{"formula": "HfSn₂O₆", "sg": "P3̄1m", "case": "+2.4% axial strain in the [0001] direction", "xc": "r2SCAN", "ε(0)": 16.5}